DFT results

Formula; Space group; Case; Functional; Result; experiment
Pd; Fm-3m; -; MEAM (force field); bulk elastic modulus 196 GPa; bulk modulus = 180.8 GPa (300 K)
NbTa2SbO10; Pm; -; HSE06@PBE; computed E_g 2.76 eV; -
NaLiLa2Se4; P4/mmm; -; DFT-PBE; cell volume per atom 27.5 Å³/atom; -
Ni2Ag3Cu2Ga; Pmmm; at 9 GPa; DFT-PBE; density of states at the Fermi level 0.280 states/eV per atom; -